| formula | symmetry | method | result |
|---|---|---|---|
| CsZnP | #64 | r²SCAN+rVV10 | rigidity modulus 17 GPa; Young's modulus E 44 GPa |
| MgHgSi₂As₄ | #82 | hybrid DFT (HSE06) | calculated minimum direct band gap 1.49 eV |
| CaAu2Ga8 | I4/mmm | DFT-PBEsol | calculated band gap 0.00 eV |
| Ti5Ge2N8 | R-3m | DFT (r2SCAN) | net magnetization 0.00 μB/atom |
| LiCuS | #166 | r²SCAN+D4 | net magnetization 0.00 μB/atom |
| Rb₆BaHfNb₆O₂₁ | #146 | DFT (r2SCAN) | compression modulus 109 GPa |
| KNbS₂ | #187 | hybrid DFT (HSE06) | calculated minimum direct band gap 1.55 eV |
| B1 AgCl | - | HSE06 with spin-orbit coupling where it matters, at 300 K | HSE06 hole DOS mass 3.99 m0 |
| Zr₂NbB₆ | #191 | DFT (r2SCAN) | crystal density 6.33 g cm⁻³; decomposition energy (negative if stable) 7 meV per atom; E_coh per atom 7.04 eV atom⁻¹; Fermi-level density of states 0.22 per eV per atom |
| GaPa₃N₆ | #36 | r²SCANh, of the electrons alone, at long wavelengths | birefringence 0.075; refr. index 2.913 |
| Sb₄TeSe₅ | #160 | r²SCAN+rVV10 with the gap of HSE06, with independent particles | k (film, λ = 365 nm) 4.11; real part of the film's complex refractive index at 365 nm 2.51 |
| monoclinic V₂O₃ | - | r²SCAN+U with independent particles and r²SCAN+U's gap, at long wavelengths | long-wavelength birefringence in the independent-particle approximation 0.514; static refractive index in the independent-particle approximation 2.77 |